When triclinic Ta2Y5LaO14 in No. 1 (close pair) is calculated with HSE, the closest separation of the La atom pair is 3.738 angstrom.